DFT results

Ca6ZrS8 [Fm-3m] by PET-OMat-S (machine-learned potential) -> bulk modulus K 51 GPa